crystal & system & functional & remark & result \\
\hline
corundum (aluminium oxide) & carbon–vacancy defect pair (C(O)–V(O)), charge +1, spin 1/2, about C1 symmetry, nucleus: Al with 4 O at 1.77 to 2.03 Å and 1 C at 1.87 Å, 1.87 Å from the atom with the most spin & HSE & the isotropic part lacks core polarization & smallest-magnitude principal value of the ²⁷Al hyperfine tensor -25.1 MHz; ²⁷Al principal hyperfine constant A_ii (middle in magnitude) -33.1 MHz; principal ²⁷Al hyperfine coupling of largest magnitude -34.3 MHz \\
SiO2 on Si(001) (model 4) & O atom (bonded to 1 Si at 1.53 Å; 0.0 Å from the defect's centre; 7.5 Å into the amorphous SiO2 from the interface) at an O dangling bond (backed by one Si) (charge -1; 7.5 Å into the amorphous SiO2 from the interface) in a stack & HSE06 ΔSCF & atoms' shifts narrowly missed their lab check; one small model of the interface & XPS binding-energy shift of O 1s from the same atom's defect-free value -5.49 eV \\
C on Si's site near the interface of nitrided SiO2 on 4H-SiC(11-20) & at a depth of 3.7 Å in the 4H-SiC from interface 2, site bound to 4 C & HSE & one site in one model; one charge is only metastable; this method missed its lab check & E(0/-1) − E_V, with E_V of amorphous SiO₂ 5.91 eV; (0/-1) charge transition level below the CBM of amorphous SiO₂ 1.56 eV; (-1/-2) charge transition level above the VBM of 4H-SiC 3.38 eV; (-1/-2) level below E_C of 4H-SiC -0.24 eV; E(-1/-2) − E_V, with E_V of amorphous SiO₂ 5.97 eV; (-1/-2) charge transition level below the CBM of amorphous SiO₂ 1.50 eV \\
4H-silicon carbide & bismuth replacing silicon (Bi(Si)), 4H polytype, Si(h) site, q = +1, no phonon-carrier scattering, directionally averaged & PBEsol (partly with r2SCAN force constants) + T-matrix and Boltzmann transport & the same calculation in r2SCAN missed its lab check on dopants that give free carriers; the defect's scattering is probably a little low; from a small supercell, whose images affect the defect strongly & κ_L at 300 K with 1 × 10¹⁷ defects/cm³ 417 W m⁻¹ K⁻¹; lattice thermal conductivity at 300 K for a defect concentration of 1 × 10¹⁸ cm⁻³ 378 W m⁻¹ K⁻¹; κ_lat(300 K) at a defect concentration of 1×10¹⁹ cm⁻³ 276 W m⁻¹ K⁻¹; phononic thermal conductivity at 300 K with 1 × 10²⁰ defects per cubic centimeter 128 W m⁻¹ K⁻¹ \\
Si–H bond cleavage in the silicon cluster model Si(SiH₃)(OH)₂-H by OH⁻ in aqueous solution & microsolvated by 3 extra waters, 1 mol/L etchant, associative route, not the most favorable path found & ωB97M-V/SMD//B3LYP-D4 & this method missed its lab check & ΔG‡ at 25 °C (maximum rise in G from the reactants or any prior minimum) 42.2 kJ/mol \\
short-circuited Ru(0001)/Hf₀.₅Zr₀.₅O₂(111)/Ru(0001) capacitor with a polar Pca2_1 film & 6 cation planes thick, ordered alloy, at +2% biaxial strain, hcp Ru strained to fit the film, abrupt single-domain model, polarization counted from cubic fluorite, at the interface that the polarization points away from & r2SCAN+rVV10 & not checked against measurements & density of atomic contacts across the interface between film-side Hf and electrode-side Ru 14.9 per nm²; shortest Hf(film)–Ru(electrode) distance 2.95 angstrom; average length of interfacial contacts between Hf atoms of the film and Ru atoms of the electrode 3.38 angstrom \\
bare Mo(110) & reaction C4H7O* → C3H7* + CO* at a full inhibitor layer of butanoic acid (bound by nPrCOOH → C4H7O* + O* + ½ H2; 3.9 per nm²), 1.54 nm² cell & r2SCAN+rVV10 & this method missed its lab check on layers' densities and losses & activation barrier 1.42 eV \\
bare W(110) versus amorphous HfO2 with 6.7 OH per nm² & initial uptake of tetrakis(dimethylamido)hafnium after the inhibitor trimethoxy(phenyl)silane (100 Pa; a layer with a one-molecule gap in each cell wherever it stays), precursor at 10 Pa & transition-state theory on r2SCAN+rVV10 (no better than guessing on published processes) & this method missed its lab check on sticking probabilities; first steps on ideal surfaces, not a film's selectivity; one patch of a glass that a learned potential made; this approach missed its lab check on selectivity; uptake on HfO2 is rough; uptake on W(110) may be too high & orders of magnitude by which uptake on W(110) is faster than on HfO₂ at 350 °C 9.5 \\